## ordered In$_{0.5}$Ga$_{0.5}$As$_{0.5}$Sb$_{0.5}$ in R3m, rhombohedral, (11-20) facet, 4.4-Å-thick slab
PET-OMat-S (machine-learned potential) results
specific surface energy: 0.27 J m-2

## L12 AlZr$_{3}$, (111) facet, 7.5-Å-thick slab
LDA results
workfunction: 4.28 eV

## S$_{4}$SnZr in Imma, orthorhombic, (110) facet, 7.6-Å-thick slab
LDA results
ionisation energy: 6.32 eV

## NbO$_{4}$Ti in I-4m2, tetragonal, (100) facet, 7.8-Å-thick slab
PBE results
specific surface energy: 0.55 J m-2

## ordered Ge$_{1.5}$Si$_{1.5}$N$_{4}$ in P31c, trigonal
r2SCAN results
calculated largest eigenvalue gap in the neighborhood of the Fermi level: 4.123 eV
calculated E$_{LUMO}$ − E$_{HOMO}$: 4.123 eV

## ordered Mg$_{0.5}$Zn$_{0.5}$Br$_{2}$ in P2/m, monoclinic, atomically thin sheet, layer count 2
PBE+D4 results
conduction band minimum below the vacuum level: 3.65 eV

## MoNbS$_{4}$ in C2/m, monoclinic, atomically thin sheet, layer count 2
LDA results
density of states within about 0.2 eV of the Fermi energy: 0.499 states/eV per atom

## willemite-II silicon nitride in I-43d, cubic, neutral N self-interstitial, 28-site supercell, μ_N at the N-rich limit
r2SCAN results
remark: doubtful: it includes the strain energy of another functional's geometry
defect formation enthalpy ΔH$_{f}$: 5.17 eV

## HfSeTe, As replacing Te in a sheet, 8.33% As-doped
PBEsol results
density of states within about 0.4 eV of the Fermi energy: 0.194 states/eV per atom

## KSbS2 in C2/c, (001) surface, 14.6 Å film
r2SCAN results
ionisation energy: 4.87 eV

## In$_{2}$PTe in R-3m, rhombohedral, Cl replacing P, 1 of 7 replaced
LAK results
remark: doubtful: it includes the strain energy of another functional's geometry
substitution energy E$_{sub}$: -1.54 eV

## ordered Hf$_{0.75}$Zr$_{0.25}$Se$_{1.5}$Te$_{0.5}$ in Pm, monoclinic, neutral vacancy on the Se sublattice (site 5 of 6), calculated in a cell of 24 atoms
PBE+D3(BJ) results
remark: doubtful: the moment doesn't fit the electron count, so bands are partly filled on this k-mesh
total magnetic moment per cell: 1.046 μ_B
maximum local spin moment: 0.163 μ_B

## SnSi3O8 in C2
PBE0@PBE results
calculated largest eigenvalue gap in the neighborhood of the Fermi level: 6.204 eV
calculated E$_{LUMO}$ − E$_{HOMO}$: 6.204 eV

## ordered PbS$_{0.5}$Se$_{0.5}$ in R-3m, rhombohedral, (11-20) facet, 6.5-Å-thick slab
LDA results
workfunction: 4.39 eV

## ScIn2N3 in Cmc21, (100) surface, 16.0 Å film
PBE results
calculated E$_{gap}$: 1.13 eV

## SnGeSi8C10 in C222
GLLB-SC results
remark: doubtful
reciprocal of the direction-averaged inverse hole effective mass: 0.525 m₀

## ordered NbS$_{1.5}$Te$_{0.5}$ in Pmn2$_{1}$, orthorhombic, atomically thin sheet, 1 layer thick
PBE+D3(BJ) results
enthalpy of formation: -0.88 eV/atom

## BaSrHfTiO6 in Pmm2
PBE results
enthalpy of formation: -3.21 eV/atom

## S$_{3}$Se$_{3}$Sn$_{2}$Zr, atomically thin sheet
PBEsol results
remark: doubtful
ionisation energy: 6.14 eV

## GeSiTi in F222, orthorhombic, (110) facet, 8.5-Å-thick slab
vdW-DF-cx results
density of states within about 0.2 eV of the Fermi energy: 0.566 states/eV per atom

## Ca3Ga8 in C2/m, Sn substituting for Ga (site 2 of 4), 1 in 24
PBEsol results
substitution energy E$_{sub}$: 0.12 eV

## cesium calcium bromide (CsCaBr$_{3}$) in P6$_{3}$/mmc, hexagonal, (10-10) facet, 6.7-Å-thick slab
PBE0@PBE results
ionisation energy: 7.36 eV

## Se$_{4}$SnV in P2/m, monoclinic
PBE+D3(BJ) results
volume per atom: 22.3 Å3/atom

## iron palladium (FePd) in R-3m, rhombohedral, (11-20) facet, 6.8-Å-thick slab
LDA results
magnetic moment: 1.67 μ_B/atom